First-principles data

clean (0001) surface of ruthenium, reaction [C6H13S]* + RuO4 → [C6H13S]ORuO3* at a full inhibitor layer of hexanethiol (bound by HexSH → C6H13S* + ½ H2; 5.7 per nm²), 1.57 nm² cell by r²SCAN+rVV10 (remark: not checked against measurements; the top may be a constrained point on the way into the layer) => transition-state energy (relative to the separated reactants) -0.49 eV
aqueous reaction HfF3-OSi(OH)3 + HCl (Hf–O cleavage, Hf silicate cluster model), 3 further explicit waters, etchant at 1 mol/L, its parts already together, a path on which the metal first binds the new group by r²SCAN-D4/SMD//B3LYP-D4 (remark: this method missed its lab check; includes the metal's uptake of water; the metal may hold too few waters; forms with a further bridge, which can be much lower, were left out) => Gibbs energy of the reactant complex relative to the separated reactants (25 °C) -59.7 kJ/mol, Gibbs energy of the first transition state relative to the separated reactants (Hf-Cl forms, 25 °C) -30.8 kJ/mol, Gibbs energy of the intermediate relative to the separated reactants (with the bond whole and a new group other than water on the metal, 25 °C) -66.1 kJ/mol, Gibbs energy of the second transition state relative to the separated reactants (Hf-O breaks, 25 °C) -45.7 kJ/mol, Gibbs energy of the product complex relative to the separated reactants (25 °C) -67.2 kJ/mol
bare MgO(100), reaction MgCl2(PMe3)2* + 2 H* (on O) → Mg vacancy holding 2 H + MgCl2(PMe3)2(g) at a top Mg atom (originally bonded to 5 O), 1.41 nm² cell by RPBE//r²SCAN+rVV10 (remark: not checked against measurements; a state may be metastable) => desorption energy of the etch product 0.24 eV
Hf0.5Zr0.5O2 in the tetragonal P42/nmc phase with 3.12% cerium substitution on the cation sublattice, stress-free, one quasi-random Zr16Hf15CeO64 cell by HSE06 hybrid DFT (remark: not checked against measurements) => theoretical band gap (counting any defect levels) 4.44 eV
h-BN-like GaN with 33.3% Y substitution on the cation sublattice, layers constrained to be planar, clamped to the wurtzite phase's (0001) plane at -2% biaxial strain, one quasi-random Ga32Y16N48 cell by r2SCAN meta-GGA (remark: not checked against measurements) => energy relative to the wurtzite film 386.3 meV per formula unit
the reaction Al(CH3CH(CH2)CH3)F* → Al(CH3CH(CH2)CH3)* + F* on Al-terminated RuAl(100) by harmonic transition-state theory on RPBE//rev-vdW-DF2 => log10 of the forward rate constant in s⁻¹ (200 °C) 4.3, log10 of the forward rate constant in s⁻¹ (300 °C) 5.9, log10 of the forward rate constant in s⁻¹ (400 °C) 7.0, log10 of the backward rate constant in s⁻¹ (300 °C, per site at unit coverages) 10.0
breaking of the Ti-O bond in a cluster model of TiO2, Ti(OH)3-OTi(OH)3, on reaction with NH3 in the aqueous phase, 3 further explicit waters, etchant at 1 mol/L, a path on which the metal first binds the new group by PBE0-D3(BJ)/SMD//B3LYP-D4 (remark: this method missed its lab check; the change with temperature is unreliable; the metal has fewer neighbors than in many solids, so may react far more easily than its film; the metal may hold too few waters; ωB97M-V's barriers on metals are below measured ones; forms with a further bridge, which can be much lower, were left out) => log10 of the Eyring rate per bond in s⁻¹ (80 °C, 1 mol/L of etchant) 2.7
ilmenite BiAgO3, r2SCAN structure by GGA-PBEsol => mean Fermi velocity 2.02 ×10⁵ m/s
N_O defect in a-In-Ga-Zn-O with a cation ratio of In:Ga:Zn = 2:3:1, charge -1, as a nitride ion, with N bonded to Ga at 1.87 Å, Ga at 1.94 Å, Zn at 1.99 Å, In at 2.13 Å by r2SCAN meta-GGA (remark: a learned potential made the glass) => highest harmonic wavenumber of the defect's atoms, with the host held 689 cm-1, Bader charge of that N -1.60 e
CHOH* → HCO* + H* on the Si-terminated tetragonal WSi2(112) surface by r²SCAN+rVV10//rev-vdW-DF2 (remark: the same calculation in rev-vdW-DF2 missed its lab check; the surface itself rearranges) => activation barrier from the adsorbed reactant 0.90 eV
bixbyite In2O3 (Ia-3), Ca on In's site, C2-symmetric In site, charge -1, no free-carrier scattering, 1e20 defects/cm³ by PBEsol (partly with r²SCAN force constants) + T-matrix and Boltzmann transport (remark: the same calculation in r2SCAN missed its lab check on dopants that give free carriers; the defect's scattering is probably a little low) => mean phonon-defect scattering rate from the force-constant change alone (0.5 THz) 0.0050 ns⁻¹, mean phonon-defect scattering rate from the force-constant change alone (1 THz) 0.084 ns⁻¹, mean phonon-defect scattering rate from the force-constant change alone (1.5 THz) 0.51 ns⁻¹, mean phonon-defect scattering rate from the force-constant change alone (2 THz) 2.3 ns⁻¹, mean phonon-defect scattering rate from the force-constant change alone (3 THz) 12 ns⁻¹, mean phonon-defect scattering rate from the force-constant change alone (4 THz) 16 ns⁻¹
hexagonal MgB2, r2SCAN structure by r²SCAN + Boltzmann transport with a constant mean free path (remark: not checked against measurements) => transverse orbital magnetoresistance Δρ/ρ (averaged over three axes, with field times mean free path at 100 T nm) 0.23 %, transverse orbital magnetoresistance Δρ/ρ (averaged over three axes, with field times mean free path at 1000 T nm) 14 %, longitudinal orbital magnetoresistance Δρ/ρ (averaged over three axes, with field times mean free path at 100 T nm) 0.065 %, longitudinal orbital magnetoresistance Δρ/ρ (averaged over three axes, with field times mean free path at 1000 T nm) 3.9 %